bare InAs(110), neutral Sb atom on As's site, 1.57 nm² cell
functional: r2SCAN+rVV10
Bader charge of Sb in the top atomic layer: -0.41 e
q(Sb) from Bader partitioning, layer 2: -0.56 e
q_Bader(Sb), third atomic layer: -0.58 e
net Bader charge of the antimony atom in the fourth atomic layer: -0.56 e
Bader charge of Sb in the sixth atomic layer: -0.56 e

In-adatom-stabilized clean InN(0001)-(2×2) surface, neutral Sb atom on N's site, 1.30 nm² cell
functional: r2SCAN+rVV10
Bader charge of Sb in the sixth atomic layer: -0.77 e